Hf2Ag3B3 (space group Cmcm) by r2SCAN meta-GGA => D_calc 11.01 g cm⁻³, signed distance to the hull of all other phases (positive above) 22 meV atom⁻¹, electronic DOS g(EF) 0.19 per eV per atom
barium indium niobium oxide Ba2InNbO6 (space group Fm-3m) by r2SCAN meta-GGA => D_calc 6.70 g cm⁻³, signed distance to the hull of all other phases (positive above) -61 meV atom⁻¹, atomisation energy per atom 5.90 eV atom⁻¹
iron germanide FeGe2 (space group C2/m) by r2SCAN meta-GGA => D_calc 6.88 g cm⁻³, signed distance to the hull of all other phases (positive above) 245 meV atom⁻¹, atomisation energy per atom 3.93 eV atom⁻¹, electronic DOS g(EF) 0.54 per eV per atom; vs measured: FeGe2 (tetragonal, I4/mcm): density 7.7 g/cm³
GeSbAsSe5 (space group C2/m) by r2SCAN+rVV10 => D_calc 5.10 g cm⁻³, signed distance to the hull of all other phases (positive above) 16 meV atom⁻¹, atomisation energy per atom 3.16 eV atom⁻¹